Simulation summary

| Crystal | Space group | Case | Functional | Remark | Result |
|---|---|---|---|---|---|
| initially bare MgO(100), with O replaced by 2 Cl at 2.8 per nm² | - | recoil ejection of Mg from the surface, outward normal kick of 11.14 eV, Mg site with 1 Mg-O and 3 Mg-Cl bonds to the surface, 0.40 Å down from the uppermost atom, 1.41 nm² surface cell at 0 K, one trajectory | r2SCAN molecular dynamics | - | potential energy gain after 50.97 fs 7.89 eV; potential energy gain after 64.21 fs 8.47 eV; potential energy gain after 77.35 fs 9.00 eV; potential energy gain after 95.06 fs 9.27 eV |
| β-phase Ga2O3 (010) facet with a hydroxyl layer of 5.8 terminally bound and 5.8 bridge-bonded OH per nm² | - | S atom (in SH; bonded to H, and to Ga of the surface; accepting an H bond from O) of the adsorbed product of the step OH* + H2S → SH* + H2O, 0.73 nm⁻² coverage | HSE06 ΔSCF on r2SCAN+rVV10 geometries | its lab check passed, but had no case like this; the product may have lower forms | S 2p3/2 BE (vs. E_vac of the adsorbate-free surface, one-point calibration to experiment) 167.30 eV |
| hexagonal molybdenum phosphide (MoP) | P-6m2, no. 187 | Sc impurity, Δμi ≤ 0 and vacancy E_f ≥ 0 as the only bounds on the rich limits, no limits from other compounds | DFT-r2SCAN | this method missed its lab check; this route is in doubt | activation energy for Mo-vacancy-mediated diffusion at equilibrium under Mo-rich conditions, referenced to the most stable site 6.18 eV; equilibrium activation energy Q for diffusion via Mo vacancies in the P-rich limit, measured from its lowest-energy site 4.77 eV |
| monolayer α-In2Se3 | - | at +1% biaxial strain, in a form with sixfold metals and the middle anion off-centre, on the polar form's lattice | DFT-PBEsol | not checked against measurements | relative energy with respect to the polar structure 26.66 meV per 5-atom cell |